First-principles data

Q: What does LDA give for Ag substituting for In (8-fold site) in In10Sn4Bi (I4/m) (1 in 20)?
A: The DOS within ~0.4 eV of EF is 0.391 states/eV per atom.

Q: What does GGA-PBEsol give for a substitutional Zr impurity at the Nb site (Zr_Nb) in NbVMo6 (P4/mmm) (1 in 4)?
A: The DOS within ~0.4 eV of EF is 0.576 states/eV per atom.

Task: estimate the GGA-PBEsol result for AuIn2Sn2Sb (R-3m).
Answer: cell volume per atom 25.0 Å³ per atom

Q: What does GGA-PBEsol give for PdAuIn (R-3m) (remark: without LO-TO splitting)?
A: The top zone-centre optical mode is 209 cm^-1.

Task: estimate the HISS result for a TlNiO3(001) slab (Pnma) (10.4 Å film).
Answer: magnetic moment 0.20 μ_B/atom

Q: What does GGA-PBEsol give for Ti3IrCo2 (P4/mmm)?
A: The calculated bandgap energy is 0.00 eV.

Q: What does sX-LDA give for RbNbI4Cl2 (P-1)?
A: The calculated bandgap energy is 0.98 eV.

Task: estimate the r2SCAN+rVV10 result for a neutral Fe-on-Ni antisite (FeNi) (next to 4 Fe and 8 Pt) in Fe2Pt4Ni3 (C2/m) (36-atom cell, from the pure elements) (remark: doubtful: it includes the strain energy of another functional's geometry).
Answer: defect formation enthalpy ΔHf -0.19 eV

Q: What does HISS give for a substitutional P impurity at the Se site (PSe) in Cs2CaSe2 (C2/c) (1 in 12)?
A: The calculated largest Eg near the Fermi energy is 1.987 eV, the calculated HOMO-LUMO energy gap ΔEHL is 1.987 eV, the M_tot per cell is 1 Bohr magnetons and the largest local magnetic moment (spin contribution) is 0.605 Bohr magnetons.

Task: estimate the LDA result for the (001) surface of PdAu2Zn6 (C2/m) (7.8 Å film).
Answer: DOS within ~0.2 eV of EF 0.303 states/eV per atom

Q: What does PET-OMat-S (machine-learned potential) give for a neutral Ta vacancy (VTa) in ZrTaSi (P4/nmm) (24-atom cell, from the pure elements)?
A: The defect formation enthalpy ΔHf is 1.91 eV.

Q: What does r²SCAN give for a (110) film of Sr2MgZn (about 14 Å thick (on the ordered crystal's own axes), with Ag for the outermost Zn)?
A: The DOS within ~0.2 eV of EF is 0.811 states/eV per atom.

Q: What does r2SCAN+SOC give for Sn substituting for In (9-fold site) in La3NiIn5 (P31m) (1 in 15)?
A: The DOS within ~0.4 eV of EF is 0.503 states/eV per atom.

Q: What does TM give for InAlBAs3 (Pm)?
A: The DOS within ~0.4 eV of EF is 0.048 states/eV per atom.

Task: estimate the GGA-PBEsol result for TaNb2C2 (R-3m).
Answer: bulk elastic modulus 266 GPa

Task: estimate the PBEsol+DMFT result for a Fe6SiGe2(10-10) slab (P-62m) (5.6 Å film).
Answer: calculated bandgap energy 0.00 eV